First-principles data

When interstitial Ta in Ge4SeS3 in P-1 (an ordered alloy) is calculated with HSE06 (remark: this charge state isn't settled), the nearest-neighbour Ta–S distance, charge state +5 is 2.36 Å, the nearest-neighbour Ta–S distance, charge state +4 is 2.38 Å, the nearest-neighbour Ta–S distance, charge state +3 is 2.47 Å, the nearest-neighbour Ta–S distance, charge state 0 is 2.46 Å, the nearest-neighbour Ta–S distance, charge state -1 is 2.49 Å and the nearest-neighbour Ta–S distance, charge state -2 is 2.51 Å.